Calculated properties

the attack of HF$_2$⁻ on Si(OH)$_3$-OAl(OH)$_2$(H$_2$O) (a cluster representing aluminum silicate) that breaks the Si–O bond in water (with 3 extra explicit water molecules and 1 M etchant, via an associative route) was studied in LC-ωPBE-D3(BJ)/SMD//B3LYP-D4 (remark: this method missed its lab check; the metal has fewer neighbors than in many solids, so may react far more easily than its film; the metal may hold too few waters; forms with a further bridge, which can be much lower, were left out), where its log10 of the Eyring rate constant per bond (s⁻¹) at 25 °C and 1 M etchant equals 2.5.
Within r2SCAN + transition-state theory, the N$_2$ interstitial in amorphous Ga-Zn oxide with a cation ratio of Ga:Zn = 5:1 (mean across sites adjacent to voids) (remark: a learned potential made the glass; not checked against measurements; a lower hop is often missed; one hop doesn't show how mobile it is) is found to have a log10 of the lowest-barrier hop's rate per second, charge 0, N$_2$ moving to another site, at 100 °C of -11.9, a log10 of the lowest-barrier hop's rate per second, charge 0, N$_2$ moving to another site, at 250 °C of -4.9 and a log10 of the lowest-barrier hop's rate per second, charge 0, N$_2$ moving to another site, at 400 °C of -1.1.